reaction Ru(C2H5)Cp(CO)2* → Ru(C2H5)(CO)2* + (Cp)* on Ru(0001) precovered with 7.5 CO per nm², 1.59 nm² surface supercell / optB88-vdW//rev-vdW-DF2 (remark: the same calculation in rev-vdW-DF2 missed its lab check on clean surfaces' barriers; DFT didn't follow the whole path; the clean surface's value is doubtful; it binds differently on the clean surface) / change in transition-state energy from the clean surface, with both energies relative to the gas: 1.67 eV
H2* → 2 H* over hfac-covered Ir(211) at an hfac density of 2.2 nm⁻², 1.82 nm² cell, hfac: hexafluoroacetylacetonate / r2SCAN+rVV10//rev-vdW-DF2 (remark: the same calculation in rev-vdW-DF2 missed its lab check on clean surfaces' barriers; the saddle is mainly another motion than the bond's breaking; the clean surface's value is doubtful; the clean surface's cell may differ in width) / change in transition-state energy from the clean surface, with both energies relative to the gas: -0.37 eV
the reaction TaI5* → TaI4* + I* on Al-terminated Al3Ta(110) precovered with 5.0 C2H5 per nm², 1.4 nm² cell / optB88-vdW//rev-vdW-DF2 (remark: the same calculation in rev-vdW-DF2 missed its lab check on clean surfaces' barriers; the layer rearranges into a higher form than its reference, and a lower one may exist; it binds differently on the clean surface) / change in transition-state energy from the clean surface, with both energies relative to the gas: 2.00 eV
SiH3Cl(ads) → SiH2Cl(ads) + H(ads) on Si-terminated tetragonal MoSi2(112), N(CH3)2-precovered at 4.0 nm⁻², 1.24 nm² surface supercell / RPBE//rev-vdW-DF2 (remark: it binds differently on the clean surface) / change in transition-state energy from the clean surface, with both energies relative to the gas: 1.09 eV
reaction Ni(CH2CHCH2)(Cp)* → Ni(Cp)* + CH2CHCH2* on Ni-terminated δ-Ni2Si(100) (axes b < a < c) precovered with 5.7 CH3 per nm², 1.05 nm² surface supercell / rev-vdW-DF2 (remark: this method missed its lab check on clean surfaces' barriers; the layer rearranges into a higher form than its reference, and a lower one may exist; it binds differently on the clean surface; the clean surface's value is doubtful) / change in transition-state energy from the clean surface, with both energies relative to the gas: 3.74 eV
reaction Ti(N(CH3)2)3(Cp)* → Ti(CH3NCH2)(N(CH3)2)2(Cp)* + H* on Si-terminated C54-TiSi2(111) precovered with 4.4 I per nm², 1.82 nm² surface supercell / rev-vdW-DF2 (remark: this method missed its lab check on clean surfaces' barriers; it binds differently on the clean surface) / change in transition-state energy from the clean surface, with both energies relative to the gas: 0.24 eV
the reaction SiH(CH3)3* → Si(CH3)3* + H* on Mo(110) precovered with 5.3 I per nm², 1.12 nm² cell / optB88-vdW//rev-vdW-DF2 (remark: the same calculation in rev-vdW-DF2 missed its lab check on clean surfaces' barriers; the clean surface's value is doubtful; it binds differently on the clean surface) / change in transition-state energy from the clean surface, with both energies relative to the gas: 0.58 eV
reaction of adsorbed SiH4 with adsorbed chlorine to form adsorbed SiH3 and adsorbed HCl on Ni/Si-terminated NiSi(111) carrying 6.9 preadsorbed Cl atoms per nm², 1.16 nm² surface supercell / optB88-vdW//rev-vdW-DF2 (remark: the same calculation in rev-vdW-DF2 missed its lab check on clean surfaces' barriers; the surface itself rearranges; DFT didn't follow the whole path; it binds differently on the clean surface) / change in transition-state energy from the clean surface, with both energies relative to the gas: 1.09 eV
the reaction Si2Cl6* → 2 SiCl3* on Si-terminated TaSi2(10-12) precovered with 5.2 I per nm², 1.53 nm² cell / r2SCAN+rVV10//rev-vdW-DF2 (remark: the same calculation in rev-vdW-DF2 missed its lab check on clean surfaces' barriers; only an estimate, as no saddle converged; it binds differently on the clean surface) / change in transition-state energy from the clean surface, with both energies relative to the gas: 1.61 eV
SiCl4(ads) → SiCl3(ads) + Cl(ads) on Si-terminated tetragonal WSi2(112), CH3-precovered at 4.8 nm⁻², 1.24 nm² surface supercell / optB88-vdW//rev-vdW-DF2 (remark: the same calculation in rev-vdW-DF2 missed its lab check on clean surfaces' barriers; only an estimate, as no saddle converged; the clean surface's value is doubtful; it binds differently on the clean surface) / change in transition-state energy from the clean surface, with both energies relative to the gas: 1.28 eV
reaction Ni(CH2CHCH2)(Cp)* → Ni(CH2CHCH)(Cp)* + H* on Si-terminated NiSi2(111) precovered with 15.6 Ni per nm², 1.15 nm² surface supercell / rev-vdW-DF2 (remark: this method missed its lab check on clean surfaces' barriers; it binds differently on the clean surface) / change in transition-state energy from the clean surface, with both energies relative to the gas: -0.96 eV
the reaction Al(CH3)2Cl* → Al(CH3)2* + Cl* on Al-terminated RuAl(100) precovered with 16.7 O per nm², 1.07 nm² cell / rev-vdW-DF2 (remark: this method missed its lab check on clean surfaces' barriers; the layer has a lower arrangement that the search missed; the surface itself rearranges; counts from the reactant's rearranged layer; it binds differently on the clean surface) / change in transition-state energy from the clean surface, with both energies relative to the gas: -1.14 eV